Calculated properties

DFT (r2SCAN) predicts that the (061) surface of Fe3Al2B2 (space group Cmmm) has a surface formation energy of 1.96 J m⁻².

DFT (r2SCAN) predicts that the (321) facet of Sc4Ir7Ge6 (space group Im-3m, No. 229) has a surface formation energy of 2.00 J m⁻².